Formula, Space group, Method, Result
C10H10LiNO3, "C2, monoclinic", r2SCAN+rVV10, field gradient Vzz (Li) 0.026 ×10²¹ V/m²; field gradient's asymmetry (Li) 0.82; quadrupole coupling size (Li) 0.025 MHz; highest NQR line (Li) 0.014 MHz; field gradient Vzz (N) 3.14 ×10²¹ V/m²; field gradient's asymmetry (N) 0.58
In5 Pd2 Sc4, "P2/m, monoclinic", r²SCAN, field gradient Vzz (Pd) 12.4 ×10²¹ V/m²; field gradient's asymmetry (Pd) 0.30; quadrupole coupling size (Pd) 197 MHz; highest NQR line (Pd) 58.2 MHz